Task: estimate the LDA result for Ag3Cu2NiSn2 (R3m).
Answer: formation energy per atom 0.15 eV atom⁻¹

Q: What does r2SCAN give for NbWO₄ (Cmmm) (remark: doubtful: it includes the strain energy of another functional's geometry)?
A: The formation energy per atom is -2.35 eV atom⁻¹.

Task: estimate the SCAN result for KScSn2O6 (Amm2) (remark: doubtful: it includes the strain energy of another functional's geometry).
Answer: formation energy per atom -2.19 eV atom⁻¹

Task: estimate the PBE result for MgAl₂SiO₆ (P6̄m2).
Answer: formation energy per atom -2.49 eV atom⁻¹

Q: What does revTPSS give for Pt₄HfSi₃ (Pm) (remark: doubtful: it includes the strain energy of another functional's geometry)?
A: The formation energy per atom is -0.71 eV atom⁻¹.

Q: What does PBE give for trirutile Fe₂TeO₆ (magnetic ordering: ferromagnetic) (remark: doubtful: it includes the strain energy of another functional's geometry)?
A: The formation energy per atom is -1.10 eV atom⁻¹.

Task: estimate the PBEsol result for Pb3SnSe2Te2 (Pmmm).
Answer: formation energy per atom -0.39 eV atom⁻¹

Task: estimate the revPBE result for SnAlS₂F (P4/mmm).
Answer: formation energy per atom -1.18 eV atom⁻¹